First-principles data

With HSEsol, we obtain for CuLaBaTe3 [Cmcm, #63] a formation energy of -1.54 eV per atom.
Calculations on MnCuF4 [P21/c, #14] with DFT (r2SCAN) yield a largest atomic moment of 4.08 μB, a magnetisation of 0.64 T and a lead of parallel spins over the best other order of 6 meV per magnetic atom.